First-principles data

## Sn4HgPbS2Te4 (Cm)
DFT-PBEsol results
mean distance from the Hg site to its first shell of neighbours: 2.545 Å

## HgMnO₂Se₂Sr₂ (Cm)
DFT (r2SCAN) results
mean distance from the Hg site to its first shell of neighbours: 2.166 Å